Computed values

Compound & Space group & Method & Remark & Formation energy [eV/atom] \\
\hline
triclinic CuGeF$_{6}$ & P$\bar{1}$, no. 2 & r2SCAN+rVV10 & doubtful: it includes the strain energy of another functional's geometry & -2.36 \\